Simulation summary

According to r²SCAN, FePdNi2Pt (space group P1, triclinic) has a DOS within ~0.4 eV of E_F of 0.746 states/eV per atom, an electron spin polarization in an energy window around E_F of -58.90 %, a maximum spin magnetic moment on a single atom of 3.268 μB and a mixing enthalpy with respect to P-1 FePdNi3 and P-1 FePdPt3 of -30.81 meV/atom.

According to SevenNet-0 (machine-learned potential), MoRhP (space group Pnma, orthorhombic) has a heat of formation of -0.68 eV atom⁻¹.

According to PBEsol, the (110) surface of Sc2Cu2Sn (space group Cmmm) (11.8 Å film) has a surface energy γ of 1.63 J/m^2.

At the HSE06 level, a neutral O vacancy defect (Vac_O) (1-fold site) in thallium aluminum molybdate (space group P-3m1, trigonal) (cell size N_atoms = 36) shows a calculated max. energy gap near E_F of 2.780 eV and a calculated energy separation between the highest filled and lowest empty states of 2.743 eV.

At the r²SCAN level, a substitutional Fe impurity at the Rh site (Fe_Rh) in ScTiRh (space group P4/nmm, tetragonal) (sublattice concentration 1/8) shows a DOS within ~0.4 eV of E_F of 0.858 states/eV per atom.

At the r²SCAN level, Sc2In2Al2GaN7 (space group Cm) shows an electron effective mass m* of 1.04 m_e.

According to r²SCAN, Cu3AgV4O12 (space group Im-3) has a calculated VBM–CBM gap of 0.00 eV.

According to HSE06+D3(BJ), an isolated sheet of SbAt3 (space group R-3, rhombohedral) (1L nanosheet) has a calculated VBM–CBM gap of 2.24 eV.

At the r²SCAN level, Pt2ZnSi2 (space group C2/m, monoclinic) shows a DOS within ~0.4 eV of E_F of 0.252 states/eV per atom.

According to r²SCAN, Ba2Sr3Ca (space group Amm2) has a volume of 57.3 Å³ per atom.

According to r²SCAN+rVV10, Fe substituting for W in tetragonal WO3 (space group P4/ncc) (1 in 8) (remark: doubtful: the cell isn't fully relaxed) has a substitution energy E_sub of 7.75 eV.

At the SCAN+rVV10 level, Ca2Ag3AuGe2S8 (space group P2, monoclinic) (remark: doubtful: it includes the strain energy of another functional's geometry) shows a heat of formation of -0.82 eV atom⁻¹.